[PBEsol] hydroxylated α-cristobalite SiO₂(101) (single silanols, 4.9 OH/nm²), band of the Si-O stretch of OH bonded to Hf and Si (one mode per cell) at the reacting site before the step O-HfCl3* + HCOOH → O-HfCl2(O2CH)* + HCl (earlier: HfCl4 binds at O-H and loses Cl as HCl), 1.6 nm² surface cell (remark: such values missed their lab check in r2SCAN+rVV10; less sure, as it couples to atoms that were held): harmonic normal-mode frequency = 807 cm⁻¹